Simulation summary

formula, symmetry, system, functional, remark, result
BiInAu, P3m1, "Ga_In defect (site 1 of 3), 1 out of 12", PBEsol, -, density of states within about 0.4 eV of the Fermi level 0.392 states/eV per atom
Al2GaY, P4/mmm, -, TASK, -, density of states within about 0.4 eV of the Fermi level 0.280 states/eV per atom
Rh5Sc2P2, P4/mmm, "P_Rh (q = 0) defect (14-fold site), cell size N_atoms = 36", r2SCAN, -, density of states within about 0.4 eV of the Fermi level 0.404 states/eV per atom
L12 Ir3Ti, Pm-3m, -, HSE12s, -, density of states within about 0.4 eV of the Fermi level 0.525 states/eV per atom
Hf4BC3, Pm-3m, "V_Hf (q = 0) defect (next to 6 C), cell size N_atoms = 32", rSCAN, -, density of states within about 0.4 eV of the Fermi level 0.346 states/eV per atom
Cu2Ni3La, P6/mmm, -, TM, -, density of states within about 0.4 eV of the Fermi level 0.686 states/eV per atom
Au2Cu4Pd, P-4m2, -, BLYP, -, density of states within about 0.4 eV of the Fermi level 0.262 states/eV per atom
Zr4PN2, Cmcm, "B_i (q = 0) defect, cell size N_atoms = 28", PBEsol, -, density of states within about 0.4 eV of the Fermi level 0.429 states/eV per atom
Pt2Pd, I4/mmm, "neutral Pd vacancy, 27-atom cell", LDA, -, density of states within about 0.4 eV of the Fermi level 1.534 states/eV per atom
Ag2F5, P-1, "Hg substituting for Ag (site 3 of 4), 1 in 8", HSE06, -, density of states within about 0.4 eV of the Fermi level 0.100 states/eV per atom
AlCuCoMn, F-43m, -, r2SCAN, -, density of states within about 0.4 eV of the Fermi level 0.455 states/eV per atom; spin polarisation near the Fermi level -35.23 %; largest spin moment on one atom 3.520 μB
Ru3Ge, P63/mmc, -, LDA, "doubtful: the average over energy may be far from the value at the Fermi level itself, and can even change the other way", density of states within about 0.4 eV of the Fermi level 1.278 states/eV per atom
fcc Ir, Fm-3m, "V_Ir (q = 0) defect, cell size N_atoms = 27", PBEsol, -, density of states within about 0.4 eV of the Fermi level 0.991 states/eV per atom
Cu3Zr5, P4/mmm, "V_Zr (q = 0) defect (site 3 of 3), cell size N_atoms = 32", HSE06, -, density of states within about 0.4 eV of the Fermi level 0.781 states/eV per atom
AuPd2Cr, P4/mmm, "Pt_Au defect, 1 out of 8", PBEsol, -, density of states within about 0.4 eV of the Fermi level 0.947 states/eV per atom; spin polarisation near the Fermi level 71.05 %; net spin moment of the cell 25.24 μB; largest spin moment on one atom 3.128 μB
Nb2Ti5, C2/c, -, HSE06, -, density of states within about 0.4 eV of the Fermi level 0.816 states/eV per atom